Simulation summary

* hydroxylated (001) surface of anatase TiO2 with 4.7 terminal OH groups per nm², surface O atom (bonded to Ti, and to Ti of the adsorbate; 0.4 Å above the adsorbate-free surface's top heavy atom) beside the adsorbed product of the step O-TiBr3* + H2O → O-TiBr2(OH)* + HBr (earlier: TiBr4 binds at O-H and loses Br as HBr), coverage 0.78 per nm²: PBEsol ΔSCF on r2SCAN+rVV10 geometries (remark: its lab check passed, but had no case like this; the real surface's full reconstruction is left out; the product may have lower forms) O 1s BE (vs. E_vac of the adsorbate-free surface, one-point calibration to experiment) 535.66 eV, XPS chemical shift of O 1s from the substrate component -0.03 eV
* surface-hydroxylated m-ZrO2(-111) (4.5 OH_br/nm²), surface O atom (bonded to 2 Zr, and to Zr of the adsorbate; 0.4 Å below the adsorbate-free surface's top heavy atom) beside the adsorbed product of the step O-H* + O-Zr(NMe2)3* → (O)2Zr(NMe2)2* + HNMe2 (earlier: Zr(NMe2)4 binds at O-H and loses NMe2 as HNMe2), coverage 0.75 per nm²: r2SCAN ΔSCF on r2SCAN+rVV10 geometries (remark: its lab check passed, but had no case like this; the product may have lower forms) O 1s BE (vs. E_vac of the adsorbate-free surface, one-point calibration to experiment) 534.20 eV, XPS chemical shift of O 1s from the substrate component -0.46 eV, O 1s XPS shift due to initial-state effects, measured from the substrate's own peak -0.50 eV, core-hole screening contribution to the O 1s BE shift relative to the substrate signal 0.04 eV